{"compound": "thermal ALD of Ru on Ru(0001) from Ru(PhEt)(chd), then HI, then H2", "system": "doses: 10 Pa for 2 s then 100 Pa for 10 s then 100 Pa for 10 s, with 5 s purges, PhEt: ethylbenzene, chd: 1,3-cyclohexadiene", "method": "a mean-field microkinetic model on optB88-vdW//rev-vdW-DF2 (worse than guessing on published processes)", "remark": "this model missed its lab check; the model has no sink for the precursor's carbon, so any that stays limits growth; self-limited growth, with solid C favoured", "net Ru growth per cycle (300 °C) [atoms/nm²]": 0.19, "net Ru growth per cycle (400 °C) [atoms/nm²]": 0.51}